{"compound": "Al/Zr-terminated D023 Al3Zr(001) with a flat, clean surface", "system": "cut with its top layer 2.16 Å above the next (Al) layer, primitive surface cell", "method": "DFT (r2SCAN)", "remark": "not checked against measurements", "fraction of electrons reflected into another band": 0.00}
{"compound": "CsCl-type NiAl(110) with an ordered adlayer of one H atom per primitive surface cell", "system": "primitive surface cell", "method": "DFT (r2SCAN)", "remark": "not checked against measurements; the layer's order was imposed; the layer has no moiré or disorder to scatter from", "fraction of electrons reflected into another band": 0.11}